Simulation summary

transition-state theory on rev-vdW-DF2//r2SCAN+rVV10 run on clean Ru(0001), bis(ethylcyclopentadienyl)ruthenium adsorbed on a full inhibitor layer of butyl(dimethylamino)dimethylsilane (bound by SiMe2(nBu)(NMe2) → SiC8H20N* + ½ H2; 1.9 per nm²), less one molecule per cell,, 1.57 nm² supercell (remark: not checked against measurements; the inhibitors move aside, over an unknown barrier; with estimated vibrations) finished: Arrhenius activation energy of molecular desorption (250 °C) = 0.93 eV, log10 of the rate constant of molecular desorption in s⁻¹ (150 °C) = 7.3, log10 of the rate constant of molecular desorption in s⁻¹ (250 °C) = 9.5, log10 of the rate constant of molecular desorption in s⁻¹ (350 °C) = 10.9
transition-state theory on ωB97M-V//r2SCAN+rVV10 run on amorphous HfO2 with 6.7 F per nm², tricarbonyl(2,3-dimethylbutadiene)ruthenium adsorbed, 1.19 nm² cell (remark: not checked against measurements; one patch of a glass that a learned potential made; the slab has a lower form) finished: Arrhenius activation energy of molecular desorption (250 °C) = 1.07 eV, log10 of the rate constant of molecular desorption in s⁻¹ (150 °C) = 6.1, log10 of the rate constant of molecular desorption in s⁻¹ (250 °C) = 8.6, log10 of the rate constant of molecular desorption in s⁻¹ (350 °C) = 10.2, log10 of the rate constant of molecular desorption in s⁻¹ (450 °C) = 11.4
transition-state theory on HSE06-D3(BJ)//r2SCAN+rVV10 run on amorphous SiO₂ bearing 4.1 fluorine atoms per square nanometer, MoOCl4 adsorbed, 1.45 nm² supercell (remark: not checked against measurements; one patch of a glass that a learned potential made; the slab has a lower form) finished: Arrhenius activation energy of molecular desorption (250 °C) = 0.77 eV, log10 of the rate constant of molecular desorption in s⁻¹ (150 °C) = 7.8, log10 of the rate constant of molecular desorption in s⁻¹ (250 °C) = 9.5, log10 of the rate constant of molecular desorption in s⁻¹ (350 °C) = 10.7, log10 of the rate constant of molecular desorption in s⁻¹ (450 °C) = 11.5
transition-state theory on optB88-vdW//r2SCAN+rVV10 run on clean W(110), MoCl5 adsorbed on a full inhibitor layer of FC6H4NH2 (bound by FC6H4NH2 → C6H5NF* + ½ H2; 2.7 per nm²), 1.48 nm² supercell (remark: not checked against measurements; each molecule is taken to wait as the bound ion; it binds more strongly between the inhibitors; the adsorbed precursor is ionized, so this holds only at about one per cell; with estimated vibrations) finished: Arrhenius activation energy of molecular desorption (400 °C) = 1.52 eV, log10 of the rate constant of molecular desorption in s⁻¹ (250 °C) = 2.2, log10 of the rate constant of molecular desorption in s⁻¹ (400 °C) = 5.5, log10 of the rate constant of molecular desorption in s⁻¹ (550 °C) = 7.5